First-principles data

crystal & symmetry & theory & volume [Å3/atom] \\
\hline
SnSb$_3$ & R-3m, no. 166 & revTPSS & 29.0 \\